First-principles data

Calculations on BaSr2Zn2Ga2 [R-3m] with r2SCAN+rVV10 yield a calculated layer band gap of 0.00 eV.
Calculations on SrBiS2F [P4/nmm] with HSE06 yield a calculated layer band gap of 1.32 eV.
With HSE06, we obtain for orthorhombic HgCdAsBr [Pmma] a calculated layer band gap of 2.35 eV.
Calculations on monoclinic C6H10N8O12Sr [C2/c] with HSE06 yield a calculated layer band gap of 3.55 eV.
Calculations on Cu2Te2Se5 [C2/m] with r2SCAN+rVV10 yield a calculated layer band gap of 0.00 eV.
Calculations on tetragonal copper chromium selenide (Cu2CrSe4) [I-42m] with HSE06 yield a calculated layer band gap of 0.97 eV.
With HSE06, we obtain for trigonal ytterbium iodide (YbI2) [P-3m1] a calculated layer band gap of 3.17 eV.
Calculations on orthorhombic zirconium telluride (ZrTe3) [Cmcm] with r2SCAN+rVV10 yield a calculated layer band gap of 0.00 eV.
Calculations on AlSiSe [R-3m] with HSE06 yield a calculated layer band gap of 2.14 eV.
With HSE06, we obtain for rhombohedral NiS2O6 [R3] a calculated layer band gap of 5.11 eV.
With HSE06, we obtain for trigonal nickel palladium telluride (NiPd2Te6) [P-31m] a calculated layer band gap of 0.24 eV.
With HSE06, we obtain for Sn2IBr3 [C2/m] a calculated layer band gap of 2.90 eV.
Calculations on orthorhombic indium tin fluoride (InSnF3) [Cmcm] with r2SCAN+rVV10 yield a calculated layer band gap of 3.21 eV and a calculated layer band gap with spin-orbit coupling of 3.20 eV.
With HSE06, we obtain for Na2TeCl6 [R-3] a calculated layer band gap of 4.00 eV.
Calculations on CdPSe2S [C2/m] with HSE06 yield a calculated layer band gap of 2.60 eV.
Calculations on MnVBr4 [P2/m] with HSE06 yield a calculated layer band gap of 4.06 eV.
With HSE06, we obtain for tetragonal EuIF [P4/nmm] a calculated layer band gap of 3.44 eV.
With HSE06, we obtain for monoclinic BiSbBr6 [C2] a calculated layer band gap of 3.28 eV.
Calculations on monoclinic Mn2Sb3O6Cl [P2/c] with r2SCAN+U+rVV10 yield a calculated layer band gap of 2.72 eV and a calculated layer band gap with spin-orbit coupling of 2.70 eV.
Calculations on orthorhombic AsO2 [Pnma] with HSE06 yield a calculated layer band gap of 5.69 eV.
Calculations on Au2SiS3 [Cmc21] with HSE06 yield a calculated layer band gap of 2.79 eV.
Calculations on trigonal titanium bromide (TiBr2) [P-3m1] with HSE06 yield a calculated layer band gap of 2.66 eV.
With HSE06, we obtain for monoclinic Mn2TeS6 [C2/m] a calculated layer band gap of 0.76 eV.
Calculations on monoclinic Cd(H2PO4)2·2H2O [P2_1/c] with r2SCAN+rVV10 yield a calculated layer band gap of 5.50 eV and a calculated layer least direct gap of 5.53 eV.